Zr2Lu2O7 (C2/m, monoclinic)
functional: DD-RSH-CAM with spin-orbit coupling
theoretical bandgap difference (lowest direct − fundamental, DD-RSH-CAM): 0.07 eV

layered NbLiO2
functional: DD-RSH-CAM with spin-orbit coupling
theoretical bandgap difference (lowest direct − fundamental, DD-RSH-CAM): 0.00 eV